DFT results

Within PET-OMat-S (machine-learned potential), a gold atom occupying a palladium lattice site (AuPd) in Ta$_{3}$Pd (space group #223) (1 in 8) is found to have a substitution energy E$_{sub}$ of 0.34 eV.
Within HSE06, W substituting for Cr (6-fold site) in Nb3Cr3C (space group Fd-3m) (1 in 12) is found to have a substitution energy E$_{sub}$ of -1.00 eV.
Within r2SCAN, a zinc atom occupying a silicon lattice site (ZnSi) in Ir$_{3}$Si (space group #140) (1 in 8) is found to have a substitution energy E$_{sub}$ of 2.05 eV.
Au substituting for Zn (site 3 of 5) in Ba2AgZn7 (space group P-4m2) (1 in 28) was studied in optB88-vdW (remark: doubtful: it includes the strain energy of another functional's geometry), where its substitution energy E$_{sub}$ equals -0.79 eV.
Within optB88-vdW, a cadmium atom occupying a gold lattice site (CdAu) in Ti$_{3}$Co$_{2}$Au$_{3}$ (space group #189) (1 in 9) (remark: doubtful: it includes the strain energy of another functional's geometry) is found to have a substitution energy E$_{sub}$ of 0.42 eV.
Within PET-OMAD-S (machine-learned potential), a bismuth atom occupying a tellurium lattice site (BiTe) in ordered Hf$_{0.5}$Ti$_{0.5}$Se$_{1.5}$Te$_{0.5}$ (space group #156) (1 in 4) (remark: doubtful: it includes the strain energy of another functional's geometry) is found to have a substitution energy E$_{sub}$ of 1.22 eV.
Within HSE06, a chlorine atom occupying a tellurium lattice site (ClTe) (site 5 of 5) in Sn$_{4}$Ge$_{2}$STe$_{5}$ (space group #156) (1 in 20) (remark: doubtful: it includes the strain energy of another functional's geometry) is found to have a substitution energy E$_{sub}$ of 0.24 eV.
Cu substituting for Ni in NiTiO3 (space group R3c) (1 in 8) was studied in r2SCAN (remark: not the ground state; doubtful), where its substitution energy E$_{sub}$ equals 1.49 eV.
B substituting for Se in a sheet of Pd2Te2SeS (1 in 4) was studied in optPBE-vdW (remark: doubtful: it includes the strain energy of another functional's geometry), where its substitution energy E$_{sub}$ equals 2.47 eV.
Ga substituting for Mn (next to 4 Co and 4 Mn) in Mn2CoAl (space group F-43m) (1 in 16) was studied in vdW-DF-cx (remark: doubtful: it includes the strain energy of another functional's geometry), where its substitution energy E$_{sub}$ equals -1.08 eV.
Within PET-MAD-S 1.6+D3(BJ) (machine-learned potential), a tellurium atom occupying a selenium lattice site (TeSe) (next to 4 Cd) in Cd$_{2}$ZnS$_{2}$Se (space group #146) (1 in 4) is found to have a substitution energy E$_{sub}$ of 0.83 eV.
A sulfur atom occupying an oxygen lattice site (SO) (next to 1 Zn) in Sr$_{2}$CoZnO$_{2}$Se$_{2}$ (space group #8) (1 in 8) was studied in GAM (remark: doubtful: it includes the strain energy of another functional's geometry), where its substitution energy E$_{sub}$ equals 2.04 eV.
A strontium atom occupying a tantalum lattice site (SrTa) (site 1 of 2) in bismuth tantalate (BiTaO$_{4}$) (space group #2) (1 in 4) was studied in MS0 (remark: doubtful: it includes the strain energy of another functional's geometry), where its substitution energy E$_{sub}$ equals 5.70 eV.
An indium atom occupying a zinc lattice site (InZn) in ordered Hg$_{0.75}$Zn$_{0.25}$Te (space group #160) (1 in 4) was studied in HSE06 (remark: doubtful: it includes the strain energy of another functional's geometry), where its substitution energy E$_{sub}$ equals 0.82 eV.
N substituting for O in Sc6Al2O (space group Fm-3m) (1 in 4) was studied in LDA (remark: doubtful: it includes the strain energy of another functional's geometry), where its substitution energy E$_{sub}$ equals 1.95 eV.
A thallium atom occupying an aluminum lattice site (TlAl) (site 1 of 5) in ordered In$_{0.125}$Ga$_{0.25}$Al$_{0.625}$As (space group #8) (1 in 10) was studied in PBEsol, where its substitution energy E$_{sub}$ equals 1.34 eV.
A hafnium atom occupying a molybdenum lattice site (Hf$_{Mo}$) (8-fold site) in V$_{4}$Mo$_{3}$Co (space group #123) (1 in 12) was studied in r2SCAN (remark: doubtful: it includes the strain energy of another functional's geometry), where its substitution energy E$_{sub}$ equals 0.84 eV.
S on the P site in cubic RbK2P (space group Fm-3m, cubic) (on 1 of 8 sublattice sites) was studied in HSE06 (remark: doubtful), where its substitution energy E$_{sub}$ equals -0.65 eV.
Within r2SCAN, Ba substituting for K in KNa2CrO4 (space group I-42m) (1 in 4) (remark: doubtful) is found to have a substitution energy E$_{sub}$ of -2.07 eV.
Within r2SCAN+D3(BJ)-ATM, F on the O site (site 3 of 4) in orthorhombic V2TiMoO8 (space group Cmm2, orthorhombic) (on 1 of 16 sublattice sites) (remark: doubtful: it includes the strain energy of another functional's geometry) is found to have a substitution energy E$_{sub}$ of -1.00 eV.
A sodium atom occupying a vanadium lattice site (Na$_{V}$) in orthorhombic CaVO$_{3}$ (1 in 8) was studied in HSE06 (remark: doubtful: the cell isn't fully relaxed), where its substitution energy E$_{sub}$ equals 1.49 eV.
A tin atom occupying a gallium lattice site (SnGa) (site 3 of 3) in Ga$_{7}$P$_{6}$As (space group #146) (1 in 14) was studied in PBEsol, where its substitution energy E$_{sub}$ equals 1.74 eV.
A germanium atom occupying an aluminum lattice site (GeAl) (site 4 of 4) in ordered In$_{0.125}$Ga$_{0.375}$Al$_{0.5}$N (space group #156) (1 in 12) was studied in HSE06 (remark: doubtful: it includes the strain energy of another functional's geometry), where its substitution energy E$_{sub}$ equals 4.03 eV.
Within LDA, a barium atom occupying a potassium lattice site (BaK) in elpasolite K$_{2}$LiAlH$_{6}$ (1 in 8) (remark: doubtful: it includes the strain energy of another functional's geometry) is found to have a substitution energy E$_{sub}$ of -0.05 eV.
An antimony atom occupying a tin lattice site (SbSn) (site 2 of 2) in Sn$_{2}$BiTaO$_{6}$ (space group #146) (1 in 8) was studied in HSE06 (remark: doubtful: it includes the strain energy of another functional's geometry), where its substitution energy E$_{sub}$ equals 2.23 eV.
Within WC, an arsenic atom occupying a phosphorus lattice site (AsP) in SrGaP (space group #62) (1 in 8) (remark: doubtful: it includes the strain energy of another functional's geometry) is found to have a substitution energy E$_{sub}$ of 0.03 eV.
A beryllium atom occupying a copper lattice site (BeCu) in roquesite (copper indium sulfide) (1 in 8) was studied in SG4, where its substitution energy E$_{sub}$ equals -0.09 eV.
A gallium atom occupying a zinc lattice site (GaZn) (site 6 of 6) in zinc oxide (ZnO) (space group #156) (1 in 18) was studied in AM05 (remark: doubtful: it includes the strain energy of another functional's geometry), where its substitution energy E$_{sub}$ equals -0.08 eV.
A bismuth atom occupying a germanium lattice site (BiGe) in Zr$_{4}$AuGe (space group #124) (1 in 4) was studied in BEEF-vdW (remark: doubtful: it includes the strain energy of another functional's geometry), where its substitution energy E$_{sub}$ equals 1.67 eV.
A silver atom occupying a strontium lattice site (AgSr) in antiperovskite Sr$_{3}$SnO (space group #221) (1 in 24) was studied in TM (remark: doubtful: it includes the strain energy of another functional's geometry), where its substitution energy E$_{sub}$ equals 2.02 eV.
A bismuth atom occupying a silicon lattice site (BiSi) in magnesium orthosilicate (Mg$_{2}$SiO$_{4}$) (space group #164) (1 in 6) was studied in rSCAN (remark: doubtful: it includes the strain energy of another functional's geometry), where its substitution energy E$_{sub}$ equals 8.26 eV.
A palladium atom occupying an indium lattice site (PdIn) in Ti$_{2}$InN MAX phase (1 in 8) was studied in MACE-MPA-0 (machine-learned potential), where its substitution energy E$_{sub}$ equals -0.77 eV.